According to GGA-PBEsol, cubic MgSn<sub>3</sub> intermetallic (space group Pm-3m) has a near-Fermi-level density of states (DOS, window half-width ≈ 0.2 eV) of 0.448 states/eV per atom. At the r²SCAN level, rhombohedral NiAuSn<sub>6</sub> intermetallic (space group R-3) shows a near-Fermi-level density of states (DOS, window half-width ≈ 0.2 eV) of 0.400 states/eV per atom.